r2SCAN+rVV10 gives wurtzite Al0.67Sc0.33N co-doped with 2.08% C and 2.08% O on the anion sublattice (fully relaxed Al32Sc16CN46O supercell, one special quasi-random structure) a longitudinal wave velocity along the c axis at constant electric displacement of 8.82 km s⁻¹. DD-PBE0 on HSE06 geometries gives a F_{C} center in cubic diamond (carbon) (charge state -1, S = 1, approximately C_3v symmetry) a total spin-up minus spin-down population of the C atoms of 1.87 electrons and a total spin-up minus spin-down population of the F atoms of 0.13 electrons. PBEsol + dilute-defect thermodynamics gives Al2Ti [Cmmm, #65] (0.2 at.% Ti excess, a < b) (remark: the same calculation in r2SCAN missed its lab check on diffusion in compounds) a sum of effective vacancy formation and migration energies for Al vacancy diffusion along b at 300 °C of 2.94 eV, a sum of effective vacancy formation and migration energies for Ti vacancy diffusion along b at 300 °C of 4.54 eV, an apparent b-axis diffusion activation energy at 300 °C, Ti antisite–vacancy complex mechanism, formation plus migration of 3.02 eV and a sum of effective formation and migration energies for Al interstitial diffusion along b at 300 °C of 6.02 eV. LAK on r2SCAN geometries gives an In atom (neighbours O at 2.11, 2.11, 2.14, 2.17 and 2.19 Å; H at 2.40 Å; nearest metal In at 3.16 Å; 2.4 Å from the defect) at interstitial H (charge 0; as H on metal; nearest metals In at 2.4 Å, Zn at 2.7 Å, Zn at 2.8 Å, Zn at 3.0 Å and In at 3.1 Å) in amorphous oxide with a metal composition of In:Ga:Zn = 3:1:2 (remark: a learned potential made the glass; the structure isn't a minimum in HSE06; this form is never the stable one in HSE06) a s-channel spin population in the atom's projector augmented-wave sphere of -0.007 electrons, a p-orbital spin population in the atom's PAW sphere of -0.006 electrons and a d-orbital spin population in the atom's PAW sphere of 0.004 electrons. ωB97M-V//ωB97X-D3(BJ) gives CoOCl → CoCl + O (gas phase) (remark: not checked against measurements; unsure, as CCSD(T) disagrees) a bond dissociation energy at 0 K of 3.86 eV. rev-vdW-DF2 predicts that the elementary step CH2C(C)CH2* + O* → CH2C(C)CH* + OH* on Ru(10-11) has a carbon-hydrogen distance in the activated complex (bond being broken) of 1.46 Å, a hydrogen-oxygen distance in the activated complex (bond being formed) of 1.27 Å, a modulus of the imaginary harmonic frequency of the transition structure on a rigid slab of 1684 1/cm, a net QTAIM charge on the adsorbate in the transition state of -1.56 e and a zero-point energy correction to the forward activation energy of -0.19 eV. r2SCAN+rVV10 predicts that a surface Hf atom (bonded to 4 O and 2 F, and to Cl of the adsorbate; 1.1 Å below the adsorbate-free surface's top heavy atom) beside intact adsorbed HfCl4 on fluorinated (001) surface of monoclinic HfO2 with a bridging F coverage of 7.6 nm⁻² (coverage 0.95 × 10¹⁴ cm⁻²) (remark: one of several forms of this termination; the surface is metastable, as it has a lower form) has a smallest bonded Hf–O distance of 1.99 Å, a max. Hf-O bond distance of 2.23 Å, a smallest bonded Hf–F distance of 2.08 Å, a max. Hf-F bond distance of 2.17 Å and a surface–adsorbate Hf–Cl bond length of 2.62 Å. r2SCAN on HSE06 geometries predicts that Ge on Ga's site next to a vacancy of Ga in β-Ga2O3 [C2/m] (charge 0, spin 1, on the Ga site with 4 O at a mean 1.84 Å and the Ga site with 4 O at a mean 1.84 Å, about C2h symmetry) has a total spin-up minus spin-down population of the Ga atoms of -0.04 electrons, a total spin-up minus spin-down population of the Ge atoms of 0.00 electrons and a total spin-up minus spin-down population of the O atoms of 2.04 electrons. HSE06 ΔSCF on r2SCAN+rVV10 geometries gives a C atom (bonded to 3 H and C; one of 2 alike) of intact adsorbed SiH3(NEt2) on amorphous Al2O3 with a surface OH density of 7.2 nm⁻² (coverage 0.90 × 10¹⁴ cm⁻²) (remark: its lab check passed, but had no case like this; one small patch, and a learned potential made the glass; the surface is metastable, as it has a lower form) a C 1s core ionization energy (relative to the vacuum level of the surface with no adsorbate, calibrated using one experimental peak) of 290.23 eV. r²SCAN predicts that ZrMoGe [Pnma, #62] (geometry optimized at the r²SCAN level, axis convention b < a < c) has a Sharvin conductance per unit area through the (111) plane of 0.305 ×10¹⁵ S/m². HSE06 (partly with r2SCAN force constants) + T-matrix and Boltzmann transport predicts that an O_{As} center in cubic boron arsenide (charge state +1, off-center O, free-carrier scattering neglected, defect concentration 1×10²⁰ cm⁻³) (remark: the same calculation in r2SCAN missed its lab check on dopants that give free carriers; from a small supercell, whose images affect the defect strongly) has a lattice contribution to the thermal conductivity at 200 K of 142 W m⁻¹ K⁻¹, a lattice contribution to the thermal conductivity at 400 K of 87.4 W m⁻¹ K⁻¹ and a lattice contribution to the thermal conductivity at 600 K of 69.9 W m⁻¹ K⁻¹. r2SCAN-D4/SMD//B3LYP-D4 with no outer waters predicts that the aqueous equilibrium [Ga(H2O)6]³⁺ + SO3²⁻ ⇌ [Ga(SO3)(H2O)5]⁺ + H2O (ligand, in any protonation state: sulfite) (remark: the same calculation in ωB97M-V/SMD missed its lab check; the method's mean absolute error on like measurements is 8.8 log units) has a log K for binding at 25 °C of 28.8.